Cl-doped wurtzite CdS (P6₃mc) with 6.25% of the S sites replaced by Cl (1.2×10²¹ cm⁻³), periodic array of neutral dopants, at the undoped r2SCAN+rVV10 lattice, no spin-orbit coupling by r²SCAN (remark: not checked against measurements) -> Fermi level position above the CBM 1.303 eV
BP (F-43m) with C on 3.12% of the B sites (1.3×10²¹ cm⁻³), periodic array of neutral dopants, at the undoped r2SCAN lattice, no spin-orbit coupling by HSE06 on r²SCAN geometries (remark: not checked against measurements) -> Fermi energy measured from the bottom of the conduction band for rigid filling of the undoped host bands with as many electrons 0.310 eV, rigid-band DOS at E_F of the host at the same n-type carrier concentration 6.9e+21 per eV per cm³
iodine-doped SnO2 (space group P42/mnm) with 3.12% of the oxygen substituted (1.7×10²¹ dopant atoms/cm³), periodic array of neutral dopants, at the undoped r2SCAN lattice, site symmetry m, no spin-orbit coupling by LAK on r²SCAN geometries (remark: not checked against measurements; the host is distorted throughout the cell; another form is close in energy, and other methods may prefer it) -> E_F − E_CBM of the pure host at equal electron concentration with a homogeneous compensating background charge 1.542 eV
Si3Ge (P-4m2) with Bi on 1.04% of the Si sites (3.8×10²⁰ cm⁻³), ordered alloy, periodic array of neutral dopants, site beside 2 Si and 2 Ge, at the undoped r2SCAN lattice, site symmetry mm2, no spin-orbit coupling by HSE06 on r²SCAN geometries (remark: not checked against measurements; another form is close in energy, and other methods may prefer it; the sampled k-points may miss some valleys) -> E_F − E_CBM of the pure host at equal electron concentration with a homogeneous compensating background charge 0.301 eV
3C polytype of SiC (F-43m) with sulfur substituting for 3.12% of the carbon at a dopant density of 1.5×10²¹ cm⁻³, periodic array of neutral dopants, at the undoped r2SCAN lattice, no spin-orbit coupling by HSE06 on r²SCAN geometries (remark: not checked against measurements) -> Fermi energy measured from the bottom of the conduction band for rigid filling of the undoped host bands with as many electrons 0.983 eV, rigid-band DOS at E_F of the host at the same n-type carrier concentration 5.4e+21 per eV per cm³
scandium-doped R3m InGaZnO4 with a dopant concentration of 1.4×10²¹ cm⁻³ (11.1% of the zinc sites), crystal with Ga and Zn in separate layers, periodic array of neutral dopants, at the undoped r2SCAN lattice, no spin-orbit coupling by r²SCAN (remark: not checked against measurements) -> Fermi energy measured from the bottom of the conduction band for rigid filling of the undoped host bands with as many electrons 1.338 eV, rigid-band DOS at E_F of the host at the same n-type carrier concentration 2.1e+21 per eV per cm³